We ran GGA-PBE on C_B in Fe₂AlB₂ MAB phase (dopant: C, 25%) and found that its density of states within about 0.4 eV of the Fermi level is 0.460 states/eV per atom, its spin polarisation near the Fermi level is -27.55 %, its net spin moment of the cell is 5.056 μB and its largest spin moment on one atom is 1.272 μB.
We ran GGA-PBE on B_C (site 3 of 4) in Hf₆TaC₇ (space group C2/m, #12) (dopant: B, 7.14%) and found that its density of states within about 0.4 eV of the Fermi level is 0.184 states/eV per atom.
We ran GGA-PBEsol on Ru_Fe (next to 4 Fe, 2 Ni, 2 Pd and 4 Pt) in Fe₃PtPdNi (space group Amm2, #38) (site fraction 1/18) and found that its density of states within about 0.4 eV of the Fermi level is 0.791 states/eV per atom, its spin polarisation near the Fermi level is -31.57 %, its net spin moment of the cell is 56.03 μB and its largest spin moment on one atom is 2.893 μB.
We ran PBE+D3(BJ) on WMoTe₄ (space group Pm, #6) and found that its density of states within about 0.4 eV of the Fermi level is 0.334 states/eV per atom.
When V_O⁰ in FeAl₂O₄ (space group Fd-3m, #227) (28-atom supercell) is calculated with GGA-PBEsol (remark: doubtful), the density of states within about 0.4 eV of the Fermi level is 0.411 states/eV per atom and the spin polarisation near the Fermi level is -0.18 %.
When Ge_Si in B20 NiSi (dopant: Ge, 12.5%) is calculated with GGA-PBEsol, the density of states within about 0.4 eV of the Fermi level is 0.370 states/eV per atom.
When Mn_Fe in PdFe (space group R-3m, #166) (dopant: Mn, 25%) is calculated with SCAN, the density of states within about 0.4 eV of the Fermi level is 0.794 states/eV per atom, the spin polarisation near the Fermi level is -67.30 %, the net spin moment of the cell is 14.79 μB and the largest spin moment on one atom is 3.949 μB.
When Bi_Hf in HfZrTiN₃ (space group P3m1, #156) (site fraction 1/4) is calculated with r²SCAN, the density of states within about 0.4 eV of the Fermi level is 0.325 states/eV per atom.
When V_Ti⁰ in FeB-type TiSi (32-atom supercell) is calculated with r²SCAN, the density of states within about 0.4 eV of the Fermi level is 0.455 states/eV per atom.
We ran optB88-vdW on CdAg (space group R-3m, #166) and found that its density of states within about 0.4 eV of the Fermi level is 0.261 states/eV per atom.
We ran LDA on Ru_Pt (next to 5 Al, 3 Cu and 3 Pt) in Pt₂CuAl₂ (space group P3m1, #156) (site fraction 1/12) and found that its density of states within about 0.4 eV of the Fermi level is 0.438 states/eV per atom.
When V_Ge⁰ (next to 1 Ge and 3 Sn) in SnSi₃Ge₄ (space group P3m1, #156) (32-atom supercell) is calculated with LDA, the density of states within about 0.4 eV of the Fermi level is 0.185 states/eV per atom.